{"compound": "amorphous multicomponent oxide with In, Ga and Zn cations in a mole ratio of 5:1:3", "system": "Ga atom (bonded to 4 O at 1.81 to 1.91 Å), defect-free quenched configuration #2", "method": "r2SCAN", "remark": "such values missed their lab check; a learned potential made the glass", "⁷¹Ga quadrupolar coupling constant C_Q [MHz]": 19.7, "EFG asymmetry parameter η": 0.64}
{"compound": "amorphous InGaZnO4 of low density (5.53 g/cm³)", "system": "Ga atom (neighbours O at 1.81, 1.84 and 1.89 Å; H at 1.63 Å; nearest metal Ga at 2.99 Å; 1.63 Å from the defect) at an O vacancy holding one H (charge +1; as H on metal; the missing O was bonded to 1 In, 1 Ga and 1 Zn; nearest metals Ga at 1.7 Å, Zn at 2.0 Å, In at 2.3 Å, Ga at 2.8 Å and Ga at 3.3 Å)", "method": "HSE06 on r2SCAN geometries", "remark": "such values missed their lab check; a learned potential made the glass; includes a lasting rearrangement of the glass", "⁷¹Ga quadrupolar coupling constant C_Q [MHz]": 16.5, "EFG asymmetry parameter η": 0.50}
{"compound": "amorphous GaZnO_x (Ga/Zn = 2/1)", "system": "Ga atom (bonded to 4 O; 2.36 Å from the defect) at interstitial H (charge +1; as a hydroxyl; nearest metals Zn at 2.3 Å, Ga at 2.4 Å, Zn at 2.6 Å, Zn at 2.8 Å and Ga at 3.1 Å)", "method": "r2SCAN", "remark": "such values missed their lab check; a learned potential made the glass", "⁷¹Ga quadrupolar coupling constant C_Q [MHz]": 16.9, "EFG asymmetry parameter η": 0.71}
{"compound": "amorphous multicomponent oxide with In, Ga and Zn cations in a mole ratio of 1:1:4", "system": "Ga atom (bonded to 4 O; 3.97 Å from the defect) (the lower in coupling of 2 such) at an O vacancy holding one H (charge -1; as H on metal; the missing O was bonded to 4 Zn; nearest metals Zn at 1.5 Å, Zn at 1.7 Å, In at 2.1 Å, Zn at 2.7 Å and Zn at 3.3 Å)", "method": "r2SCAN", "remark": "such values missed their lab check; a learned potential made the glass; it may ionize in a larger cell; metals trap two of the electrons, and in HSE06 such forms are almost never as stable as charge +1", "⁷¹Ga quadrupolar coupling constant C_Q [MHz]": 8.9, "EFG asymmetry parameter η": 0.85}
{"compound": "amorphous multicomponent oxide with In, Ga and Zn cations in a mole ratio of 2:2:1", "system": "Ga atom (bonded to 4 O at 1.81 to 1.88 Å), defect-free quenched configuration #5", "method": "r2SCAN with semicore states", "remark": "such values missed their lab check; a learned potential made the glass", "⁷¹Ga quadrupolar coupling constant C_Q [MHz]": -18.0}
{"compound": "amorphous InGaO_x (In/Ga = 1/1)", "system": "Ga atom (bonded to 4 O; 2.92 Å from the defect) at interstitial H (charge -1; as a hydroxyl; nearest metals Ga at 2.4 Å, In at 2.6 Å, Ga at 2.9 Å, Ga at 3.0 Å and Ga at 3.1 Å)", "method": "LAK on r2SCAN geometries", "remark": "such values missed their lab check; a learned potential made the glass; metals trap two of the electrons, and in HSE06 such forms are almost never as stable as charge +1; includes a lasting rearrangement of the glass", "⁷¹Ga quadrupolar coupling constant C_Q [MHz]": 17.3}
{"compound": "amorphous multicomponent oxide with In, Ga and Zn cations in a mole ratio of 3:2:1", "system": "Ga atom (bonded to 4 O; 3.00 Å from the defect) at an O vacancy holding one H (charge -1; as H on metal; the missing O was bonded to 2 In and 2 Ga; nearest metals Ga at 2.0 Å, In at 2.1 Å, In at 2.2 Å, Ga at 2.2 Å and In at 3.5 Å)", "method": "r2SCAN", "remark": "such values missed their lab check; a learned potential made the glass; metals trap two of the electrons, and in HSE06 such forms are almost never as stable as charge +1", "⁷¹Ga quadrupolar coupling constant C_Q [MHz]": -14.6, "EFG asymmetry parameter η": 0.73}
{"compound": "amorphous Ga2O3", "system": "Ga atom (bonded to 6 O; to 5 O without the defect; 3.50 Å from the defect) at interstitial H (charge -1; as a hydroxyl; nearest metals Ga at 2.4 Å, Ga at 2.4 Å, Ga at 2.8 Å, Ga at 3.2 Å and Ga at 3.4 Å)", "method": "r2SCAN", "remark": "such values missed their lab check; a learned potential made the glass; metals trap two of the electrons, and in HSE06 such forms are almost never as stable as charge +1; includes a lasting rearrangement of the glass", "⁷¹Ga quadrupolar coupling constant C_Q [MHz]": 17.0, "EFG asymmetry parameter η": 0.63}
{"compound": "amorphous multicomponent oxide with In, Ga and Zn cations in a mole ratio of 2:1:1", "system": "Ga atom (bonded to 4 O at 1.82 to 1.87 Å), defect-free quenched configuration #4", "method": "LAK on r2SCAN geometries", "remark": "such values missed their lab check; a learned potential made the glass", "⁷¹Ga quadrupolar coupling constant C_Q [MHz]": 9.7}
{"compound": "amorphous GaZnO_x (Ga/Zn = 1/2)", "system": "Ga atom (bonded to 4 O; 3.67 Å from the defect) (the lower in coupling of 2 such) at an O vacancy holding one H (charge -1; as H on metal; the missing O was bonded to 2 Ga and 2 Zn; nearest metals Ga at 1.8 Å, Zn at 2.6 Å, Zn at 2.8 Å, Zn at 3.3 Å and Zn at 3.4 Å)", "method": "r2SCAN", "remark": "such values missed their lab check; a learned potential made the glass; metals trap two of the electrons, and in HSE06 such forms are almost never as stable as charge +1; includes a lasting rearrangement of the glass", "⁷¹Ga quadrupolar coupling constant C_Q [MHz]": -11.3, "EFG asymmetry parameter η": 0.17}
{"compound": "amorphous InGaO_x (In/Ga = 3/1)", "system": "Ga atom (bonded to 4 O; 3.11 Å from the defect) at an O vacancy (charge 0; the missing O was bonded to 3 In and 1 Ga; nearest metals In at 1.9 Å, In at 2.2 Å, In at 2.5 Å, Ga at 3.1 Å and Ga at 3.5 Å)", "method": "LAK on r2SCAN geometries", "remark": "such values missed their lab check; a learned potential made the glass; it may ionize in a larger cell; includes a lasting rearrangement of the glass", "⁷¹Ga quadrupolar coupling constant C_Q [MHz]": 16.2}
{"compound": "amorphous multicomponent oxide with In, Ga and Zn cations in a mole ratio of 1:2:1", "system": "Ga atom (with a share of the trapped electrons; neighbours O at 1.85, 1.88 and 1.95 Å; nearest metal In at 2.53 Å; 1.6 Å from the defect) at an O vacancy holding one H (charge -1; as H on metal; the missing O was bonded to 1 In, 2 Ga and 1 Zn; nearest metals Ga at 1.6 Å, In at 1.8 Å, Ga at 2.1 Å, Zn at 2.6 Å and Zn at 3.6 Å)", "method": "HSE06 on r2SCAN geometries", "remark": "such values missed their lab check; a learned potential made the glass; metals trap two of the electrons, and in HSE06 such forms are almost never as stable as charge +1; the sign means little, as η is near 1", "⁷¹Ga quadrupolar coupling constant C_Q [MHz]": -24.4, "EFG asymmetry parameter η": 0.98}